{"formula": "beta-beryllium monoxide", "xc": "r2SCAN meta-GGA", "highest phonon frequency [cm-1]": 1171, "highest longitudinal phonon frequency at gamma [cm-1]": 1171, "mean phonon frequency [cm-1]": 624, "Debye temperature of the mean phonon frequency [K]": 1198, "widest phonon gap [cm-1]": 0, "zero point energy [meV/atom]": 116.1, "observed": "BeO (P63mc): Debye temperature 1173 K; BeO (wurtzite, P63mc): zone-centre LO phonon 1085 cm⁻¹ (single crystal, A1)"}
{"formula": "AgInTiS₃", "sg": "#63", "xc": "r2SCAN meta-GGA", "remark": "has imaginary modes; may be too low, without LO-TO splitting", "highest phonon frequency [cm-1]": 374}
{"formula": "Cu2WTe4", "sg": "P-42m", "xc": "r²SCAN+rVV10", "highest phonon frequency [cm-1]": 249, "highest longitudinal phonon frequency at gamma [cm-1]": 249, "mean phonon frequency [cm-1]": 131, "Debye temperature of the mean phonon frequency [K]": 252, "widest phonon gap [cm-1]": 27, "zero point energy [meV/atom]": 24.4}
{"formula": "In₂TeSe₂", "sg": "#109", "xc": "r²SCAN+rVV10", "highest phonon frequency [cm-1]": 239, "highest longitudinal phonon frequency at gamma [cm-1]": 239, "mean phonon frequency [cm-1]": 124, "Debye temperature of the mean phonon frequency [K]": 238, "widest phonon gap [cm-1]": 17, "zero point energy [meV/atom]": 23.1}
{"formula": "HgSnS", "sg": "P21/m", "xc": "r²SCAN+rVV10", "remark": "may be too low, without LO-TO splitting", "highest phonon frequency [cm-1]": 282}
{"formula": "hexagonal cesium cadmium tribromide", "xc": "r²SCAN+rVV10", "highest phonon frequency [cm-1]": 187, "mean phonon frequency [cm-1]": 84, "Debye temperature of the mean phonon frequency [K]": 161, "widest phonon gap [cm-1]": 0, "zero point energy [meV/atom]": 15.6, "isochoric specific heat at 298 K [J/(g K)]": 0.253}
{"formula": "YSn2", "sg": "Cmcm", "xc": "r2SCAN meta-GGA", "highest phonon frequency [cm-1]": 184, "mean phonon frequency [cm-1]": 111, "Debye temperature of the mean phonon frequency [K]": 213, "widest phonon gap [cm-1]": 0, "zero point energy [meV/atom]": 20.7, "isochoric specific heat at 298 K [J/(g K)]": 0.223}
{"formula": "CdZnO2", "sg": "P3m1", "xc": "r2SCAN meta-GGA", "highest phonon frequency [cm-1]": 578, "highest longitudinal phonon frequency at gamma [cm-1]": 571, "mean phonon frequency [cm-1]": 282, "Debye temperature of the mean phonon frequency [K]": 541, "widest phonon gap [cm-1]": 90, "zero point energy [meV/atom]": 52.4}
{"formula": "Na₄NiTeO₆", "sg": "#2", "xc": "r²SCAN+U", "highest phonon frequency [cm-1]": 693, "highest longitudinal phonon frequency at gamma [cm-1]": 693, "mean phonon frequency [cm-1]": 334, "Debye temperature of the mean phonon frequency [K]": 640, "widest phonon gap [cm-1]": 8, "zero point energy [meV/atom]": 62.1}
{"formula": "MgCd₂Se₃", "sg": "#44", "xc": "r²SCAN+rVV10", "highest phonon frequency [cm-1]": 308, "highest longitudinal phonon frequency at gamma [cm-1]": 308, "mean phonon frequency [cm-1]": 147, "Debye temperature of the mean phonon frequency [K]": 281, "widest phonon gap [cm-1]": 75, "zero point energy [meV/atom]": 27.3}
{"formula": "Zr₃V₃C", "sg": "#227", "xc": "r2SCAN meta-GGA", "highest phonon frequency [cm-1]": 560, "mean phonon frequency [cm-1]": 211, "Debye temperature of the mean phonon frequency [K]": 405, "widest phonon gap [cm-1]": 190, "zero point energy [meV/atom]": 39.2, "isochoric specific heat at 298 K [J/(g K)]": 0.359}
{"formula": "AgInGa₄Te₈", "sg": "#5", "xc": "r²SCAN+rVV10", "highest phonon frequency [cm-1]": 232, "highest longitudinal phonon frequency at gamma [cm-1]": 232, "mean phonon frequency [cm-1]": 120, "Debye temperature of the mean phonon frequency [K]": 231, "widest phonon gap [cm-1]": 18, "zero point energy [meV/atom]": 22.4}
{"formula": "SrGa₂P₂", "sg": "#166", "xc": "r2SCAN meta-GGA", "highest phonon frequency [cm-1]": 345, "highest longitudinal phonon frequency at gamma [cm-1]": 345, "mean phonon frequency [cm-1]": 196, "Debye temperature of the mean phonon frequency [K]": 376, "widest phonon gap [cm-1]": 18, "zero point energy [meV/atom]": 36.5}
{"formula": "CsBiMo₂O₈ (cesium bismuth double molybdate)", "sg": "#147", "xc": "r2SCAN meta-GGA", "highest phonon frequency [cm-1]": 968, "highest longitudinal phonon frequency at gamma [cm-1]": 967, "mean phonon frequency [cm-1]": 319, "Debye temperature of the mean phonon frequency [K]": 612, "widest phonon gap [cm-1]": 356, "zero point energy [meV/atom]": 59.3}
{"formula": "CsDyZnTe₃", "sg": "#63", "xc": "r²SCAN+rVV10", "highest phonon frequency [cm-1]": 197, "highest longitudinal phonon frequency at gamma [cm-1]": 197, "mean phonon frequency [cm-1]": 96, "Debye temperature of the mean phonon frequency [K]": 184, "widest phonon gap [cm-1]": 0, "zero point energy [meV/atom]": 17.8}
{"formula": "CaMnOSe", "sg": "#36", "xc": "r2SCAN meta-GGA", "highest phonon frequency [cm-1]": 569, "highest longitudinal phonon frequency at gamma [cm-1]": 569, "mean phonon frequency [cm-1]": 222, "Debye temperature of the mean phonon frequency [K]": 426, "widest phonon gap [cm-1]": 51, "zero point energy [meV/atom]": 41.3}